Simulation summary

ordered Cd0.25Hg0.25Zn0.5Te [P-4m2, #115] by HSE -> computed smallest direct gap 1.273 eV
NaMgAu2In2 [P-3m1, #164] by PET-MAD-S 1.6 (machine-learned potential) -> elastic constant C44 11.41 GPa, Poisson's ratio (Hill average) 0.348, longitudinal speed of sound in a polycrystal 2.816 km/s, transverse speed of sound in a polycrystal 1.361 km/s, elastic Debye temperature 164.9 K
BaScSiF [P4/nmm, #129], (100) plane strained biaxially by -1.5% by r²SCAN -> lowest optical phonon at the zone centre (negative if imaginary) 65.30 cm⁻¹
CaSc2ZrO6 [R3] by r²SCAN -> electron effective mass 3.02 m_e
ordered Sn0.2Ge0.8 [Imma, #74], +2.4% equibiaxial strain in (100), other strain components zero by r2SCAN+rVV10 -> density of states within about 0.2 eV of the Fermi level 0.052 states/eV per atom, energy relative to the unstrained cell 13.26 meV/atom, mean in-plane stress, positive in tension 3.374 GPa
Cd3BeS2Se2 [R3m, #160] by MS-PBEl -> volume 24.6 Å³/atom
Sr3CdC4N8 [R-3m, #166] by HSE -> computed band gap 4.16 eV
NaLuO2 [P63/mmc, #194] by r²SCAN -> static dielectric constant 13.7
MgSc3Ru2 [P4/mmm, #123] by HSE -> formation energy -0.61 eV/atom
ordered SnZnSe1.5Te0.5 [C2, #5] by r²SCAN (remark: doubtful: it relaxed to a cell whose proportions differ from the given one's by over 8%) -> hole mass (harmonic mean over directions) 0.443 m_e, shear modulus (Hill average) 13.95 GPa, Young's modulus (Hill average) 35.96 GPa, Poisson's ratio (Hill average) 0.289, longitudinal speed of sound in a polycrystal 2.932 km/s
BaPt4Au [P-6m2, #187] by PET-OMat-S (machine-learned potential) -> bulk modulus 134 GPa
Fe4SbAs [Imma] by HSE -> volume 15.8 Å³/atom
Ti2NbMg [P4/mmm] by PET-OMat-S (machine-learned potential) -> formation energy 0.08 eV/atom
Ge2Si [P-3m1, #164], (0001) plane strained biaxially by +0.75% by r2SCANh -> computed smallest direct gap 1.104 eV
CaY2InN [P4/mmm, #123] by SevenNet-0 (machine-learned potential) -> bulk modulus 66 GPa
LaEuPo2 [P4/mmm, #123] by GGA-PBEsol (remark: doubtful) -> density of states within about 0.4 eV of the Fermi level 0.950 states/eV per atom, energy of mixing from EuPo and LaPo in the Fm-3m structure 3.729 meV/atom